Computed values

| Formula | Symmetry | Case | Functional | Remark | Result |
|---|---|---|---|---|---|
| Fe8Al2Si(001) | C2/m | slab thickness = 5.3 Å | DFT (r2SCAN) | - | magnetic moment per atom 1.82 μB per atom |
| PdCrO4(110) | I4_1md | slab thickness = 4.5 Å | PET-OMat-S (machine-learned potential) | - | surface energy σ 1.01 J/m2 |
| RbAuCl4 (rubidium tetrachloroaurate) | C2/c | substitutional sulfur on the chlorine site (SCl) (4-fold site), 1 of 24 replaced | hybrid DFT (HSE06) | - | a-axis lattice constant 12.59 angstrom; cell length b 6.053 angstrom; c-axis length 10.37 angstrom; average distance from the dopant site to its nearest neighbor 2.255 angstrom; relative change in volume per atom 0.737 % |
| Cd4HgSeTe4(010) | Cm | slab thickness = 4.5 Å | DFT (r2SCAN) | - | E_vac − E_CBM 3.44 eV |
| MgCdZnSe3(11-20) | P3m1 | slab thickness = 10.4 Å | DFT (PBEsol) | - | surface energy σ 0.38 J/m2 |
| Pd7Te | Fm-3m | neutral tellurium vacancy (VTe), 32-atom simulation cell, Te-rich chemical potentials | hybrid DFT (HSE06) | doubtful: it includes the strain energy of another functional's geometry | E_f 3.31 eV |
| Mn2CoZn(110) | P4mm | slab thickness = 6.0 Å | hybrid DFT (HSE06) | - | density of states within about 0.2 eV of the Fermi energy 0.371 states/eV per atom; spin polarization near the Fermi level -16.57 %; highest spin moment of any atom 4.161 μB |
| YFeCrSi2(100) | I-4m2 | slab thickness = 7.7 Å | DFT (LDA) | - | density of states within about 0.2 eV of the Fermi energy 0.943 states/eV per atom; spin polarization near the Fermi level -2.97 %; highest spin moment of any atom 2.505 μB |
| ScMn4Al8 | C2/m | substitutional zinc on the aluminum site (ZnAl) (12-fold site), 1 of 16 replaced | r2SCAN+SOC | - | density of states within about 0.4 eV of the Fermi energy 0.605 states/eV per atom |
| GaAl4Sb5(100) | I-4m2 | slab thickness = 8.7 Å | TASK | - | E_vac − E_CBM 3.63 eV |
| Si2GeSn(010) | Fmm2 | hydrogen-terminated film, 19.4 Å thick | DFT (PBEsol) | - | γ (relative to bulk and molecular H2) 0.293 J/m2 |
| Yb2MnS4 | Fd-3m | neutral antisite ytterbium on the manganese sublattice (YbMn), 28-atom supercell | mTASK | 4f moments left out | density of states within about 0.4 eV of the Fermi energy 0.192 states/eV per atom; spin polarization near the Fermi level -14.31 %; net spin magnetization integrated over the cell 15.27 μB; highest spin moment of any atom 4.481 μB |